DFT results

We ran transition-state theory on rev-vdW-DF2//r²SCAN+rVV10 on the reaction [C8H20NSi]* + HfCl4 → Cl* + [C8H20NSi]HfCl3* at a full inhibitor layer of butyl(dimethylamino)dimethylsilane (bound by SiMe2(nBu)(NMe2) → SiC8H20N* + ½ H2; 2.0 per nm²) on clean (110) surface of tungsten (1.48 nm² periodic slab, gas held at 10 Pa) (remark: not checked against measurements; from a constrained structure, not a true saddle; with estimated vibrations) and found that its lg(k/s⁻¹) for the reaction starting from the adsorbed state, 250 °C is 0.6.
When the reaction Hf(NMe2)4 → HfC8H24N4(H)* (in which the surface's O-H bond parts, with what it took from the surface in brackets; Hf(NMe2)4 = tetrakis(dimethylamido)hafnium) on monoclinic HfO2(001) (aminated, bridging NH2: 3.8 nm⁻², bridging OH: 3.8 nm⁻²) (1.06 nm² periodic slab, gas held at 10 Pa) is calculated with transition-state theory on HSE06-D3(BJ)//r²SCAN+rVV10 (remark: r2SCAN+rVV10 missed its lab check on sticking probabilities; crowded by its periodic images; the slab has a lower form; with estimated vibrations), the lg(k/s⁻¹) for the reaction starting from the adsorbed state, 250 °C is 10.7.
When the reaction O-H* + Ru(tmm)(CO)3 → O-Ru(CO)3(tmm·H)* (Ru(tmm)(CO)3 = tricarbonyl(trimethylenemethane)ruthenium) at a full inhibitor layer of phenylphosphonic acid (bound by PhPO3H2 + OH* → PC6H6O3* + H2O; 3.4 per nm²), less one molecule per cell, on amorphous SiO2 with 4.1 OH/nm² (1.45 nm² periodic slab, gas held at 10 Pa) is calculated with transition-state theory on optB88-vdW//r²SCAN+rVV10 (remark: not checked against measurements; one patch of a glass that a learned potential made; the slab has a lower form; with estimated vibrations), the lg(k/s⁻¹) for the reaction starting from the adsorbed state, 250 °C is -2.1.
When the reaction Ru(tmm)(CO)3 → Ru(tmm)(CO)2* + CO* (Ru(tmm)(CO)3 = tricarbonyl(trimethylenemethane)ruthenium) at a full inhibitor layer of 1-octanethiol (bound by OctSH → C8H17S* + ½ H2; 6.1 per nm²) on clean (111) surface of copper (1.48 nm² periodic slab, gas held at 10 Pa) is calculated with transition-state theory on optB88-vdW//r²SCAN+rVV10 (remark: not checked against measurements; a surface atom is drawn up, over an unknown barrier; an inhibitor lifts off the surface, over an unknown barrier; from a constrained structure, not a true saddle; includes a rearrangement of the surface; the inhibitors move aside, over an unknown barrier; with estimated vibrations), the lg(k/s⁻¹) for the reaction starting from the adsorbed state, 250 °C is -34.5 and the log10 of the reactive sticking probability at 250 °C is -48.8.